[r2SCAN meta-GGA] Cu₄Pt₂TaTi [Pmm2, #25]: calculated band gap = 0.0 eV